When Ti on the Ni site in NiAl (#221) is calculated with PBEsol (remark: not checked against measurements; it's magnetic in only some functionals), the formation energy above that of the most favorable Ti site, at the Ni-rich extreme where the formation energy of a native defect falls to zero is 2.53 eV, the formation energy above that of the most favorable Ti site, at the Al-rich extreme where the formation energy of a native defect falls to zero is 0.54 eV and the ΔEf relative to the most stable Ti site (midpoint chemical potentials) is 1.54 eV.
When Ti on the Sc site in Al3Sc (#221) is calculated with r2SCAN (remark: not checked against measurements), the formation energy above that of the most favorable Ti site, at the Al-rich extreme where the formation energy of a native defect falls to zero is 0.00 eV, the formation energy above that of the most favorable Ti site, at the Sc-rich extreme where the formation energy of a native defect falls to zero is 0.65 eV and the ΔEf relative to the most stable Ti site (midpoint chemical potentials) is 0.00 eV.